Sr-Ge co-doped h-BN-like GaN (4.17% Sr, 4.17% Ge of cation sites), constrained to be planar, zero stress, one Ga$_{44}$Sr$_2$Ge$_2$N$_{48}$ special quasirandom structure (SQS) / PBEsol (remark: not checked against measurements) / ΔE relative to wurtzite 451.8 meV per formula unit
layered hexagonal (held flat) ZnO with S on 2.08% of the anion sites, stress-free, Zn48O47S cell / r2SCAN (remark: not checked against measurements) / ΔE relative to wurtzite 126.8 meV per formula unit
(Hf, C)-codoped Al$_{0.67}$Sc$_{0.33}$N in the layered hexagonal structure (buckling fixed at zero, 2.08% cation and 2.08% anion substitution, respectively), zero stress, one Al$_{31}$Sc$_{16}$HfCN$_{47}$ special quasirandom structure (SQS) / r²SCAN+rVV10 (remark: not checked against measurements) / ΔE relative to wurtzite 76.1 meV per formula unit
NaCl-type AlN with 16.7% Zn and 16.7% Ge substitution on the cation sublattice, zero stress, one Al$_{32}$Zn$_8$Ge$_8$N$_{48}$ special quasirandom structure (SQS) / PBEsol (remark: the same calculation in r2SCAN+rVV10 missed its lab check) / ΔE relative to wurtzite 408.0 meV per formula unit
layered hexagonal (held flat) AlN with Ti on 8.33% of the cation sites and C on 8.33% of the anion sites, stress-free, one quasi-random Al44Ti4C4N44 cell / r2SCAN (remark: not checked against measurements) / ΔE relative to wurtzite 175.9 meV per formula unit
zinc blende Al0.67Sc0.33N with C on 2.08% of the anion sites and O on 2.08% of the anion sites, zero stress, one Al$_{32}$Sc$_{16}$CN$_{46}$O special quasirandom structure (SQS) / HSE06 on r²SCAN+rVV10 geometries (remark: not checked against measurements) / ΔE relative to wurtzite 115.0 meV per formula unit
As-substituted zinc blende Al$_{0.67}$Sc$_{0.33}$N (8.33% of anion sites), zero stress, one Al$_{32}$Sc$_{16}$N$_{44}$As$_4$ special quasirandom structure (SQS) / LDA (remark: not checked against measurements) / ΔE relative to wurtzite 104.0 meV per formula unit
zinc blende Al0.75Sc0.25N with Zn on 8.33% of the cation sites and Hf on 8.33% of the cation sites, stress-free, one quasi-random Al28Sc12Hf4Zn4N48 cell / HSE06 on r²SCAN+rVV10 geometries (remark: not checked against measurements) / ΔE relative to wurtzite 109.6 meV per formula unit
layered hexagonal (held flat) ZnO with Na on 4.17% of the cation sites and B on 4.17% of the cation sites, stress-free, one quasi-random Zn44Na2B2O48 cell / r²SCAN+rVV10 (remark: not checked against measurements) / ΔE relative to wurtzite 123.8 meV per formula unit
rock salt AlN with Y on 16.7% of the cation sites, stress-free, one quasi-random Al40Y8N48 cell / r²SCAN+rVV10 (remark: this method missed its lab check) / ΔE relative to wurtzite 421.3 meV per formula unit
zinc blende AlN with Mg on 25% of the cation sites and Hf on 25% of the cation sites, stress-free, one quasi-random Al24Mg12Hf12N48 cell / LDA (remark: not checked against measurements) / ΔE relative to wurtzite -20.1 meV per formula unit
Dy-substituted GaN in the zinc blende structure, with a Dy cation site fraction of 4.17%, zero stress, one Ga$_{46}$Dy$_2$N$_{48}$ special quasirandom structure (SQS) / r²SCAN+rVV10 (remark: not checked against measurements) / ΔE relative to wurtzite 19.8 meV per formula unit
ZB GaN containing 16.7% magnesium and 16.7% germanium (cation basis), zero stress, one Ga$_{32}$Mg$_8$Ge$_8$N$_{48}$ special quasirandom structure (SQS) / r²SCAN+rVV10 (remark: not checked against measurements) / ΔE relative to wurtzite 1.4 meV per formula unit
ZB GaN containing 8.33% magnesium and 8.33% germanium (cation basis), zero stress, one Ga$_{40}$Mg$_4$Ge$_4$N$_{48}$ special quasirandom structure (SQS) / PBEsol (remark: not checked against measurements) / ΔE relative to wurtzite -2.0 meV per formula unit
held-flat layered hexagonal ZnO with Se on the anion site at 8.33% occupancy, unstrained Zn$_{48}$O$_{44}$Se$_4$ supercell / r2SCAN (remark: not checked against measurements) / ΔE relative to wurtzite 180.3 meV per formula unit
ZB Al$_{0.67}$Sc$_{0.33}$N containing 8.33% zinc and 8.33% titanium (cation basis), zero stress, one Al$_{24}$Sc$_{16}$Ti$_4$Zn$_4$N$_{48}$ special quasirandom structure (SQS) / PBEsol (remark: not checked against measurements) / ΔE relative to wurtzite 98.6 meV per formula unit
Be-Zr co-doped h-BN-like GaN (16.7% Be, 16.7% Zr of cation sites), constrained to be planar, zero stress, one Ga$_{32}$Be$_8$Zr$_8$N$_{48}$ special quasirandom structure (SQS) / r2SCAN (remark: not checked against measurements) / ΔE relative to wurtzite 293.1 meV per formula unit